Calculated properties

harmonic transition-state theory on RPBE//rev-vdW-DF2 run on reaction Ir(MeCp)(cod)* → Ir(cod)* + (MeCp)* on Ir(211) precovered with 7.7 NH per nm², 1.82 nm² cell, cod: 1,5-cyclooctadiene (remark: any barrier to entering the layer is left out; may be too fast, as any rise to the separated fragments isn't counted) finished: base-10 logarithm of the reaction probability per incident gas molecule at 300 °C, if not blocked by the layer = -44.0
harmonic transition-state theory on rev-vdW-DF2 run on reaction Cu(P(CH3)3)(acac)* → Cu(acac)* + P(CH3)3* on Al-terminated θ-CuAl2(001) precovered with 5.5 CH3 per nm², 1.83 nm² cell, acac: acetylacetonate (remark: this method missed its lab check on clean surfaces' barriers; the saddle has no imaginary mode on a rigid slab; the surface itself rearranges; the layer rearranges into a higher form than its reference, and a lower one may exist; may be too fast, as any rise to the separated fragments isn't counted; further bonds break past the saddle) finished: base-10 logarithm of the reaction probability per incident gas molecule at 300 °C, if not blocked by the layer = 0.0